r2SCAN+U gives WMnMg2O6 (R3, No. 146) a maximum local moment m_max of 4.10 μB, a μ_0M of 0.00 T and an energy change from FM to the most stable non-FM ordering of -3 meV per magnetic atom.

r2SCAN, from the Fermi surface gives Sc5Ge4 (Pnma, No. 62) a mean plasma energy ħω_p of 2.04 eV.

G0W0 with spin-orbit coupling gives half-Heusler ZrIrAs (F-43m) a calculated energy gap of 0.65 eV.

r2SCAN predicts that Y2SeO6 (P212121, No. 19) has a compression modulus of 148 GPa.

Boltzmann equation in r2SCAN+rVV10 gives orthorhombic InLiS2 a relative coherence contribution to the lattice thermal conductivity at 300 K (BTE, r2SCAN) of 2.00 %, an anisotropy factor κ_lat(max)/κ_lat(min) at T = 300 K from the BTE with the r2SCAN meta-GGA of 1.23, a lowest principal lattice thermal conductivity at 300 K from the phonon Boltzmann equation with r2SCAN force constants of 5.92 W/(m·K), a mean relative phonon linewidth at 300 K (BTE, r2SCAN) of 1.20 % and a r2SCAN BTE lattice thermal conductivity at 300 K, averaged over x, y and z of 6.44 W/(m·K). Experiment gives InLiS2 (Pna21) a thermal conductivity of 0.076 W/(cm K).

r2SCAN gives PdRhLa3 (P21/c, No. 14) a compression modulus of 49 GPa.

r2SCAN predicts that the (221) surface plane of Ni4ErAs2 (P42/mnm, No. 136) (nonmagnetic calculation) has a surface energy σ of 1.47 J/m^2.

r2SCAN+rVV10 predicts that Cd5OS4 (I-4m2, No. 119) has a cell volume per atom of 22.8 Å³ per atom.

r2SCAN gives Ti3CN2 (P-3m1) (spin-orbit: if heavy) a phonon-limited resistivity at 300 K along the most conductive direction (r2SCAN, with any spin-orbit correction) of 15.75 uOhm cm, a ρ_max/ρ_min over directions (r2SCAN, SOC-corrected where applicable) of 1.09, an electrical resistivity due to phonon scattering at 77 K in the Ziman approximation, using r2SCAN with any correction for spin-orbit interaction of 0.98 uOhm cm, a (1/ρ)(dρ/dT) of the phonon-limited resistivity at 300 K in r2SCAN with any SOC correction of 0.465 % per K, a Drude momentum relaxation time of electrons at 300 K in r2SCAN, with any spin-orbit coupling correction included of 6.7 fs and an unscreened free-carrier plasma energy (r2SCAN meta-GGA, any SOC correction included) of 6.62 eV.

Boltzmann equation in the hybrid HSE06 predicts that MnCa4O5 (C2/m, No. 12) (temperature: 300) has a mean relative phonon linewidth at 300 K (HSE06) of 4.8 % and a wave-like tunneling fraction of κ_L at 300 K from the Boltzmann transport equation with HSE06 of 13.30 %.

r2SCAN gives Mn2TmO6 (P-31m, No. 162) a reflectivity difference ΔR between polarisations at λ = 633 nm of 4 points, a ⟨ε_2^inter⟩ (λ = 800–2500 nm) of 3.9, an average C_abs/V of a small sphere in water (λ = 700–1350 nm) of 5.2 μm² per μm³ and an average C_abs/V of a small sphere in water (λ = 400–700 nm) of 2.3 μm² per μm³.

Boltzmann equation in the hybrid HSE06 gives NbLi3S4 (P-43m, No. 215) (temperature: 300) a direction-averaged lattice thermal conductivity κ_lat at 300 K from the HSE06 phonon BTE of 2.15 W/(m·K), a lowest directional lattice thermal conductivity at 300 K from the Boltzmann transport equation with HSE06 of 2.15 W/(m·K), a κ_L,max/κ_L,min at 300 K (HSE06, BTE) of 1.00, a mean relative phonon linewidth at 300 K (BTE, HSE06) of 6.71 % and a wave-like tunneling fraction of κ_L at 300 K from the Boltzmann transport equation with HSE06 of 8.36 %.